RbNa2Au3Bi2 (R-3m), Cs substituting for Rb, 1 in 4
functional: r2SCAN
remark: doubtful
substitution energy: 0.0 eV

Li4Sr3Si2N6 (C2/m), C substituting for N (7-fold site), 1 in 18
functional: r2SCAN
lattice constant a: 6.145 Å
lattice constant b: 9.669 Å
lattice constant c: 6.219 Å
mean distance from the doped site to its nearest neighbour: 1.831 Å
change in volume per atom: 1.091 %